{"formula": "TmSb15Br48", "sg": "Cm", "xc": "HSE06+D3", "remark": "4f levels left out", "computed band gap with SOC [eV]": 3.43}
{"formula": "HfGe11N16", "sg": "Pm", "xc": "r2SCANh", "computed band gap with SOC [eV]": 3.45, "density ρ [g/cm^3]": 5.66, "energy relative to competing phases [meV/atom]": 44}
{"formula": "Pb7SiO16", "sg": "Immm", "xc": "DFT-HSE06", "computed band gap with SOC [eV]": 0.25}
{"formula": "Cs8Sm7GaGe8Se32", "sg": "P1", "xc": "HSEsol", "remark": "4f levels left out", "computed band gap with SOC [eV]": 2.26}
{"formula": "Mg16In7AlP8N32", "sg": "Cm", "xc": "r2SCANh", "computed band gap with SOC [eV]": 3.28, "density ρ [g/cm^3]": 4.26, "energy relative to competing phases [meV/atom]": 17}
{"formula": "NaTl7Ti8W8O40F8", "sg": "Cm", "xc": "r2SCANh", "computed band gap with SOC [eV]": 4.12, "density ρ [g/cm^3]": 6.30, "energy relative to competing phases [meV/atom]": 32}
{"formula": "Cs4Sc4NbP7S28", "sg": "P1", "xc": "HSEsol", "computed band gap with SOC [eV]": 2.80, "density ρ [g/cm^3]": 2.74, "energy relative to competing phases [meV/atom]": 19}
{"formula": "ScGa3Nb12O36", "sg": "Cm", "xc": "r2SCANh", "computed band gap with SOC [eV]": 3.93, "density ρ [g/cm^3]": 5.14, "energy relative to competing phases [meV/atom]": 87}